Calculated properties

Al2 Co1 Ti1 (P4/mmm) was studied in PBEsol, where its density of states within about 0.2 eV of the Fermi energy equals 0.760 states/eV per atom, its average vF equals 3.182 10⁵ m/s, its modulus of rigidity (Hill average) equals 90.44 GPa, its Hill-averaged Young's modulus equals 225.0 GPa, its C11 equals 254.8 GPa and its C12 equals 79.75 GPa. Within r2SCAN, BaPbZr2O6 (Amm2) is found to have a formation energy of -3.21 eV/atom. Nb1 Se3 Te1 Zr1 (Pm) (-3% biaxial strain in the (001) plane) was studied in r2SCAN+rVV10, where its longest Te bond length in the first coordination shell equals 2.875 angstrom and its ε⊥ (normal to the (001) plane) equals 1.556 %. Within LDA, Pd4GeSi (P4/mmm) (remark: doubtful: it includes the strain energy of another functional's geometry) is found to have a formation energy of -0.56 eV/atom. Within r2SCAN, Ag1 Sc1 Se2 (P3m1) (on the lattice of AgAlSe2) is found to have a mh* (harmonic average over directions) of 0.309 mₑ. Within MS-PBEl, PuPd3C (Pm-3m) is found to have a formation energy of 0.01 eV/atom. Within GLLB-SC, As2 Cd1 Na4 (R-3m) is found to have a mh* (harmonic average over directions) of 0.847 mₑ. Within LDA, Mo7 V1 (P4/mmm) is found to have a density of states within about 0.2 eV of the Fermi energy of 0.565 states/eV per atom. Within MACE-MPA-0 (machine-learned potential), Al1 Ga1 Rh2 Ta2 (P-6m2) is found to have a formation energy of -0.52 eV/atom. Ni1 Pd1 Pt2 Sc4 (R-3m) (at 8 GPa) was studied in PBEsol, where its density of states within about 0.2 eV of the Fermi energy equals 0.665 states/eV per atom. Within HSE06, Ca2OF2 (P-3m1) is found to have an atomic volume of 13.8 A^3/atom. Within HSE06+D3(BJ), C8H18N2O4 (C2/m) (at 1.5 GPa) is found to have a lowest optical-branch frequency at the BZ center (negative for an imaginary mode) of -120.7 cm^-1. Within HSE06, Br6 Cd1 Sn1 (P-3) is found to have a calculated VBM–CBM gap of 1.57 eV. Hf3Te2 (I4/mmm) (+2.25% uniaxial strain along [100], other dimensions held) was studied in optB88-vdW, where its calculated VBM–CBM gap equals 0.00 eV. Within PBEsol, Hg1 Se1 Te2 Zn2 (C222) is found to have a density of states within about 0.2 eV of the Fermi energy of 0.026 states/eV per atom. Within B3LYP, Pb3ZrTi2O9 (Pm) (+1.6% uniaxial strain along [001]) is found to have a calculated min. direct gap of 3.867 eV.